Calculated properties

Crystal  Symmetry  Case  Theory  Volume [A^3/atom]
PbTi₂SnO₆  P4/mmm, tetragonal  at a pressure of 12 GPa  PBE  12